Calculated properties

When an O atom (bonded to 1 In, 2 Ga and 1 Zn; 4.00 Å from the defect) at an O vacancy holding two H (charge +2; as one H on metal and a hydroxyl; the missing O was bonded to 2 In and 1 Ga; nearest metals In at 2.0 Å, In at 2.1 Å, Ga at 2.8 Å, Ga at 3.0 Å and Ga at 3.4 Å) in amorphous In-Ga-Zn-O (In:Ga:Zn = 3:2:1) is calculated with LAK on r2SCAN geometries (remark: such values missed their lab check; a learned potential made the glass), the NQCC C_Q for ¹⁷O is -3.32 MHz.